Q: What does DFT-HSE06 give for hexagonal P2 Ru1 W1 (P6$_{3}$/mmc, No. 194)?
A: The calculated bandgap energy is 0.00 eV.

Task: estimate the DFT-HSE06 result for orthorhombic ordered Mg$_{0.75}$Cd$_{0.25}$S (Cmmm, No. 65).
Answer: calculated bandgap energy 2.56 eV

Task: estimate the r2SCANh result for monoclinic S2 Se2 Sn1 Ti1 (C2, No. 5).
Answer: calculated bandgap energy 1.50 eV

Q: What does DFT-HSE06 give for monoclinic Al2 Ga2 N3 Sb1 (Cm, No. 8)?
A: The calculated bandgap energy is 0.00 eV.